{"formula": "free-standing (101) slab of polar orthorhombic (Pca21) ZrO₂ with 8 cation layers", "case": "P along c, adsorption of 1 OH⁻ on the P+ surface and 1 H⁺ on the P− surface per 37 Å²", "xc": "HSE06 on r2SCAN+rVV10 geometries", "remark": "not checked against measurements; the bare film is only metastable", "energy of reaction of the pristine film with H₂O, per charge pair formed on its faces (negative if exothermic) [eV]": -2.890}